Computed values

We ran r²SCAN+rVV10 on a rearranged form of bare monoclinic ZrO2(001), after adsorbing 8.4 HCl per nm² (1.07 nm² cell) (remark: a rebuilt layer, which a real surface needn't reach; from a provisional projection) and found that its mean ICOHP of the intact Zr–O back bonds before modification, for surface Zr bonded to 2 Cl of the added atoms is -4.93 eV and its back-bond strength as mean ICOHP after modification, intact Zr–O bonds of surface Zr bonded to 2 added Cl is -4.27 eV.